Computed values

Hf₂NbSe₂Te₄ (P3m1) (+1% uniaxial strain along [11-20]) was studied in HSE12s, where its calculated band gap equals 0.00 eV.

Within HSE06, HfTaWMo (Pmmm) is found to have a calculated band gap of 0.00 eV.

Within RPA@r2SCAN, Rb₂NaAsF₆ (Fm-3m) is found to have a formation energy of -2.64 eV/atom.

BaAuCu (P-6m2) was studied in HSE06, where its bulk modulus equals 43 GPa.

Within BLYP, Mg₄S₅O₃ (R3) is found to have a hole mass (harmonic mean over directions) of 1.804 m_e and an energy of mixing from MgO2 and MgS2 in the Pa-3 structure of 22.84 meV/atom.

In₃AlP₂As₂ (P3m1) was studied in RS-DDH+SOC, where its calculated smallest direct gap equals 0.920 eV.

TaW₃Mo₄ (Pmmm) was studied in PBEsol, where its volume equals 15.7 Å³/atom.

TiCoCuAl (Pmmm) was studied in HLE17, where its density of states within about 0.2 eV of the Fermi level equals 0.813 states/eV per atom and its mean Fermi velocity equals 3.188 10⁵ m/s.

In₃Ga₃N₂P₂As₂ (P1) was studied in LDA (remark: doubtful: it includes the strain energy of another functional's geometry), where its formation energy equals -0.17 eV/atom.

Within PBEsol, LuScO₂S (P4mm) is found to have an elastic constant C33 of 165.9 GPa, an elastic constant C44 of 11.27 GPa and a Poisson's ratio (Hill average) of 0.360.

Within HSE06, BaSrZrPdO₆ (F-43m) is found to have a volume of 13.2 Å³/atom.

LiNaMoSe₄ (I-4) was studied in r2SCAN, where its calculated smallest direct gap equals 1.518 eV.

Within BEEF-vdW, InAu2Bi (Pmmn) is found to have a formation energy of -0.11 eV/atom.

Within HLE17, AlB2-type VB2 (P6/mmm) is found to have a calculated band gap of 0.00 eV. In the lab, it shows a band gap of 0 eV (a metal, no gap).

In₂GaAs₃ (Cmc2₁) was studied in PBEsol, where its volume equals 26.3 Å³/atom.

pentalithium aluminate (P2/m) was studied in LDA, where its mean electron effective mass equals 0.61 m_e.

KMgAgTe₂ (I-4m2) was studied in PBEsol, where its elastic constant C13 equals 12.28 GPa, its elastic constant C33 equals 41.34 GPa, its elastic constant C44 equals 4.29 GPa, its Poisson's ratio (Hill average) equals 0.339, its longitudinal speed of sound in a polycrystal equals 2.734 km/s and its transverse speed of sound in a polycrystal equals 1.349 km/s.

Within LDA, BaHfAs2 (R-3m) is found to have a calculated band gap of 0.00 eV.

TiIr₇ (Fm-3m) (-2% biaxial strain in the (001) plane) was studied in HSE06, where its density of states within about 0.2 eV of the Fermi level equals 0.659 states/eV per atom, its energy relative to the unstrained cell equals 24.76 meV/atom and its mean in-plane stress, positive in tension equals -14.77 GPa.

CrNi₃S₄ (P-43m) was studied in PBEsol, where its lowest optical phonon at the zone centre (negative if imaginary) equals 103.4 cm⁻¹.

Within PBEsol, MnRh₂Al₃ (P4/mmm) (-0.75% biaxial strain in the (001) plane) is found to have a net magnetic moment of 0.28 μB/atom.

Within PBEsol, MgRuGa (Pmmm) (+1.6% biaxial strain in the (100) plane) (remark: without LO-TO splitting) is found to have a highest zone-center phonon frequency of 305 cm-1.

Within r2SCAN-L, TaZr₃C₄ (Pm-3m) is found to have a density of states within about 0.2 eV of the Fermi level of 0.206 states/eV per atom.

Mg3Zn3S2Te3Se (Cm) (-1% uniaxial strain along [010]) was studied in HSE06, where its calculated smallest direct gap equals 2.391 eV.

Within LDA, Cs₂Na₂TiTe₄ (C222) is found to have a volume of 37.5 Å³/atom.

Within OFR2, CaCo₂SiP (Fmm2) is found to have a volume of 14.0 Å³/atom.

KAgF₆ (R-3m) was studied in PBEsol, where its hole mass (harmonic mean over directions) equals 4.095 m_e, its shear modulus (Hill average) equals 6.74 GPa, its Young's modulus (Hill average) equals 17.92 GPa, its elastic constant C11 equals 27.45 GPa and its elastic constant C12 equals 13.89 GPa.

PdPtAg2 (F222) was studied in RPA@r2SCAN, where its energy of mixing from PdAg and PtAg in the I41/amd structure equals 2.340 meV/atom.

Within PET-OMAD-S (machine-learned potential), RhPdZn2 (P4/mmm) is found to have a formation energy of -0.53 eV/atom.

Mg₂Sc₂N₂SO (I4/mmm) was studied in PBEsol+D3(BJ)-ATM, where its hole mass (harmonic mean over directions) equals 0.313 m_e, its shear modulus (Hill average) equals 114.7 GPa, its Young's modulus (Hill average) equals 277.7 GPa, its highest zone-centre vibration of the computed cell equals 590.6 cm⁻¹, its Poisson's ratio (Hill average) equals 0.210 and its longitudinal speed of sound in a polycrystal equals 9.146 km/s.

Within LAK, B2 NiMn (Pm-3m) (+3% uniaxial strain along [001]) is found to have a net magnetic moment of 2.44 μB/atom.

arsenic(III) sulfide (C2/m) was studied in rev-vdW-DF2, where its formation energy equals -0.22 eV/atom. Experimentally, As2S3 (α, orpiment, P21/c) has a formation enthalpy of -85.8 kJ/mol (298.15 K).